We ran DFT-PBEsol on Al$_2$CuPd in No. 123 and found that its electronic DOS in a window of about ±0.4 eV centered on the Fermi energy is 0.209 states/eV per atom.

When a neutral S vacancy (next to 1 Hf and 2 Zr) in HfZr3S4Se4 in P3m1 (36-atom cell, from the pure elements) is calculated with PET-OMat-S (machine-learned potential) (remark: doubtful: it includes the strain energy of another functional's geometry), the ΔE$_f$ is 2.70 eV.

We ran PET-OMat-S (machine-learned potential) on a Ru-on-Sb substitution (Ru$_{Sb}$) in SnSb$_2$Te$_4$ in No. 166 (1 in 8) (remark: doubtful: it includes the strain energy of another functional's geometry) and found that its substitutional energy is 0.75 eV.

We ran OFR2 on Sn$_2$ZnY in No. 129 (remark: doubtful: it includes the strain energy of another functional's geometry) and found that its formation energy per atom is -0.49 eV atom⁻¹.

When the (100) surface plane of Sr$_3$As$_2$ in No. 71 (13.7 Å film) is calculated with DFT-PBEsol, the work function is 3.01 eV.

When ULi$_2$N$_2$ in No. 164 is calculated with PBEsol+SOC (remark: doubtful), the electronic DOS in a window of about ±0.4 eV centered on the Fermi energy is 0.822 states/eV per atom, the largest atomic spin magnetic moment is 1.103 Bohr magnetons and the largest orbital moment magnitude on any atom is 1.322 Bohr magnetons.

When RuNiBaGe$_2$ in No. 119 is calculated with DFT-PBEsol, the lowest q = 0 optical phonon frequency ν$_{opt}$ (minus sign if imaginary) is 99.59 1/cm.

We ran WC on the (010) surface of KNaTl2O2 in Cm (7.1 Å film) and found that its EA is 1.94 eV.

We ran DFT (LDA) on the (110) surface plane of GaCuY$_2$ in No. 123 (9.7 Å film) (remark: doubtful: it includes the strain energy of another functional's geometry) and found that its E$_{surf}$ is 1.23 J/m^2.

We ran DFT-r2SCAN on the (110) surface of Ti8C3N2 in C2/m (15.4 Å film) and found that its work function is 3.25 eV.

When a Zr-on-Hf substitution (Zr$_{Hf}$) in Hf$_2$Ge in No. 140 (1 in 16) is calculated with DFT-PBEsol, the electronic DOS in a window of about ±0.4 eV centered on the Fermi energy is 0.454 states/eV per atom.

When a neutral Ti-on-Pd antisite (site 2 of 4) in YTi2Pd9 in P4/mmm (24-atom cell) is calculated with DFT-HSE06, the electronic DOS in a window of about ±0.4 eV centered on the Fermi energy is 0.372 states/eV per atom.

When the (11-20) surface of MgIr2Zn6 in R-3m (14.6 Å film) is calculated with DFT-PBEsol, the calculated band gap E$_g$ is 0.00 eV.

When the (100) surface plane of HfGe$_2$BiO$_8$ in No. 119 (3.4 Å film) is calculated with mBEEF (remark: doubtful), the work function is 7.44 eV.

We ran PBE0@PBE on an ultrathin sheet of ordered BiSbS$_{0.5}$Te$_{2.5}$ in No. 8 (2 layers) and found that its E$_{vac}$ − E$_{VBM}$ is 5.42 eV.

When Y substituting for Sc in ScNi4As2 in P42/mnm (1 in 4) is calculated with DFT-r2SCAN, the substitutional energy is -0.28 eV.